amorphous Ga-Zn-O with Ga:Zn = 1:2, Zn atom (bonded to 4 O; 3.72 Å from the defect) (the higher in coupling of 2 such) at interstitial H (charge -1; as a hydroxyl; nearest metals Ga at 2.3 Å, Ga at 2.5 Å, Ga at 2.5 Å, Zn at 3.0 Å and Zn at 3.5 Å) | LAK on r²SCAN geometries (remark: such values missed their lab check; a learned potential made the glass; metals trap two of the electrons, and in HSE06 such forms are almost never as stable as charge +1) | quadrupole coupling C_Q of ⁶⁷Zn 31.1 MHz